Computed values

compound & space group & method & result \\
\hline
BrClHSc & P63mc, no. 186 & r2SCAN+rVV10 & absolute value of the nuclear quadrupole coupling constant of hydrogen 0.039 MHz; max. NQR freq. (H) 0.029 MHz; EFG Vzz (Br) 7.09 ×10²¹ V/m²; asymmetry parameter of the electric field gradient at Br 0.00; absolute value of the nuclear quadrupole coupling constant of bromine 52.9 MHz; max. NQR freq. (Br) 26.5 MHz \\
BaF6Ru & P-1, no. 2 & DFT-r2SCAN & absolute value of the nuclear quadrupole coupling constant of ruthenium 259 MHz; max. NQR freq. (Ru) 76.7 MHz \\
Sc2Se4Sr & Cmcm, no. 63 & r2SCAN+rVV10 & absolute value of the nuclear quadrupole coupling constant of scandium 13.4 MHz; max. NQR freq. (Sc) 2.85 MHz \\
CaTiVIr2 & I-4m2 & DFT-r2SCAN & absolute value of the nuclear quadrupole coupling constant of titanium 29.1 MHz; max. NQR freq. (Ti) 6.24 MHz; EFG Vzz (V) 2.81 ×10²¹ V/m²; asymmetry parameter of the electric field gradient at V 0.00; absolute value of the nuclear quadrupole coupling constant of vanadium 3.54 MHz; max. NQR freq. (V) 0.758 MHz \\